{"formula": "rhombohedral Ge₅C₃", "sg": "R3m", "xc": "MACE-MPA-0 (machine-learned potential)", "lowest zone-center optical phonon frequency (negative if imaginary) [cm^-1]": 45.22}
{"formula": "rhombohedral Fr₄ZnAs₂", "sg": "R3̄m", "case": "lattice parameters set to Fr₄ZnP₂ values", "xc": "TASK", "calculated E_g (direct) [eV]": 2.480}
{"formula": "hexagonal Ta₂VN₃", "sg": "P6₃/mmc", "xc": "BEEF-vdW", "volume per atom [Å^3/atom]": 10.3}
{"formula": "TiTaAl", "sg": "P63/mmc", "xc": "DFT (PBEsol)", "calculated bandgap [eV]": 0.00}
{"formula": "trigonal CaTlO₆Cl", "sg": "P312", "xc": "DFT (PBEsol)", "bulk modulus B_0 [GPa]": 92}
{"formula": "triclinic Au₂AsPSe₈", "sg": "P1", "xc": "B3LYP", "calculated bandgap [eV]": 1.69}
{"formula": "Ca3SeO6", "sg": "R-3", "xc": "r2SCAN0", "calculated E_g (direct) [eV]": 6.264}
{"formula": "Pt3Pd3Ge2Si", "sg": "Amm2", "xc": "LAK", "N(E) within ~0.2 eV of E_F [states/eV per atom]": 0.238}